Calculated properties

DFT-r2SCAN predicts that SrAu4Zn2 [I4/mmm] has an ωp of 5.25 eV, a r.m.s. Fermi speed of 8.44 ×10⁵ m/s, a ρ·λ of 17.2 ×10⁻¹⁶ Ω m², a minimum unscreened plasma frequency of 5.19 eV, a maximum Drude plasma frequency of 5.38 eV and a product of resistivity and electron mean free path along the most favourable axis of 17.2 ×10⁻¹⁶ Ω m².
DFT-r2SCAN gives BaMgAg [Pnma] an ωp of 3.12 eV, a r.m.s. Fermi speed of 3.84 ×10⁵ m/s, a ρ·λ of 21.9 ×10⁻¹⁶ Ω m², a minimum unscreened plasma frequency of 2.40 eV, a maximum Drude plasma frequency of 3.86 eV and a product of resistivity and electron mean free path along the most favourable axis of 14.7 ×10⁻¹⁶ Ω m².
DFT-r2SCAN gives Co₅ZnAl₄ [P4/mmm] an ωp of 3.23 eV, a r.m.s. Fermi speed of 4.15 ×10⁵ m/s, a ρ·λ of 21.2 ×10⁻¹⁶ Ω m², a minimum unscreened plasma frequency of 2.64 eV, a maximum Drude plasma frequency of 3.49 eV and a product of resistivity and electron mean free path along the most favourable axis of 18.2 ×10⁻¹⁶ Ω m².
DFT-r2SCAN gives Sc₂GaAl₂ [P4/mbm] an ωp of 3.50 eV, a r.m.s. Fermi speed of 4.21 ×10⁵ m/s, a ρ·λ of 18.2 ×10⁻¹⁶ Ω m², a minimum unscreened plasma frequency of 3.49 eV, a maximum Drude plasma frequency of 3.51 eV and a product of resistivity and electron mean free path along the most favourable axis of 17.3 ×10⁻¹⁶ Ω m².
DFT-r2SCAN gives V₅Zn₂ [I4/mmm] an ωp of 3.13 eV, a r.m.s. Fermi speed of 3.00 ×10⁵ m/s, a ρ·λ of 15.9 ×10⁻¹⁶ Ω m², a minimum unscreened plasma frequency of 1.38 eV, a maximum Drude plasma frequency of 3.71 eV and a product of resistivity and electron mean free path along the most favourable axis of 11.4 ×10⁻¹⁶ Ω m².
DFT-r2SCAN predicts that Sc₅Zn₂Bi [I4/mcm] has an ωp of 1.74 eV, a r.m.s. Fermi speed of 1.86 ×10⁵ m/s, a ρ·λ of 33.9 ×10⁻¹⁶ Ω m², a minimum unscreened plasma frequency of 1.60 eV, a maximum Drude plasma frequency of 1.98 eV and a product of resistivity and electron mean free path along the most favourable axis of 25.8 ×10⁻¹⁶ Ω m².
DFT-r2SCAN predicts that Ta₄FeGa [P4/mcc] has an ωp of 1.59 eV, a r.m.s. Fermi speed of 1.53 ×10⁵ m/s, a ρ·λ of 34.0 ×10⁻¹⁶ Ω m², a minimum unscreened plasma frequency of 1.55 eV, a maximum Drude plasma frequency of 1.67 eV and a product of resistivity and electron mean free path along the most favourable axis of 33.5 ×10⁻¹⁶ Ω m².
DFT-r2SCAN gives Sc2MgHfN [P4/mmm] an ωp of 3.15 eV, a r.m.s. Fermi speed of 4.14 ×10⁵ m/s, a ρ·λ of 20.6 ×10⁻¹⁶ Ω m², a minimum unscreened plasma frequency of 2.95 eV, a maximum Drude plasma frequency of 3.51 eV and a product of resistivity and electron mean free path along the most favourable axis of 16.4 ×10⁻¹⁶ Ω m².
DFT-r2SCAN gives YCo₆Zn₆ [Immm] an ωp of 4.02 eV, a r.m.s. Fermi speed of 5.48 ×10⁵ m/s, a ρ·λ of 19.0 ×10⁻¹⁶ Ω m², a minimum unscreened plasma frequency of 3.33 eV, a maximum Drude plasma frequency of 5.09 eV and a product of resistivity and electron mean free path along the most favourable axis of 13.4 ×10⁻¹⁶ Ω m².
DFT-r2SCAN predicts that LaPdGaN [P4/nmm] has an ωp of 4.29 eV, a r.m.s. Fermi speed of 6.31 ×10⁵ m/s, a ρ·λ of 17.8 ×10⁻¹⁶ Ω m², a minimum unscreened plasma frequency of 3.87 eV, a maximum Drude plasma frequency of 4.48 eV and a product of resistivity and electron mean free path along the most favourable axis of 16.6 ×10⁻¹⁶ Ω m².
DFT-r2SCAN gives HfZr₂Ni₃PdAs₄ [Pm] an ωp of 1.04 eV, a r.m.s. Fermi speed of 2.52 ×10⁵ m/s, a ρ·λ of 122 ×10⁻¹⁶ Ω m², a minimum unscreened plasma frequency of 0.86 eV, a maximum Drude plasma frequency of 1.14 eV and a product of resistivity and electron mean free path along the most favourable axis of 96.5 ×10⁻¹⁶ Ω m².
DFT-r2SCAN gives LaNiCuGe₂ [P4/nmm] an ωp of 4.96 eV, a r.m.s. Fermi speed of 6.41 ×10⁵ m/s, a ρ·λ of 13.4 ×10⁻¹⁶ Ω m², a minimum unscreened plasma frequency of 3.97 eV, a maximum Drude plasma frequency of 5.38 eV and a product of resistivity and electron mean free path along the most favourable axis of 11.2 ×10⁻¹⁶ Ω m².